gaseous SeMeBr by PBE0-D3(BJ) => Se-C bond length (central atom to ligand) 1.935 Å, Se-Br bond length (central atom to ligand) 2.313 Å, IAO atomic charge at the Se centre 0.20 e, q<sub>Bader</sub>(Se), central atom 0.28 e
gaseous SeMeF by PBE0-D3(BJ) => Se-C bond length (central atom to ligand) 1.920 Å, Se-F bond length (central atom to ligand) 1.761 Å, IAO atomic charge at the Se centre 0.54 e, q<sub>Bader</sub>(Se), central atom 0.68 e
gaseous SeMe(NCO), name: (isocyanato)(methyl)selenium by ωB97X-D3(BJ) => Se–C interatomic distance (central atom to ligand) 1.926 Å, selenium–nitrogen distance 1.841 Å, C–Se–N angle 95 degrees
gaseous SeMeBr⁺, doublet, cation of: bromo(methyl)selenium by ωB97X-D3(BJ) => selenium–carbon distance 1.920 Å, selenium–bromine distance 2.211 Å, Br–Se–C angle 101 degrees